Task: estimate the PET-OMat-S+D3(BJ) (machine-learned potential) result for Ba2TcH7 (No. 8) (+2.25% [001]/[010] shear strain).
Answer: ΔE vs. the undeformed cell 0.410 meV atom⁻¹ and shearing stress 0.143 GPa

Q: What does r2SCAN+D3(BJ)-ATM give for Li6AsO5I (No. 216)?
A: The atomic volume is 11.8 Å^3/atom.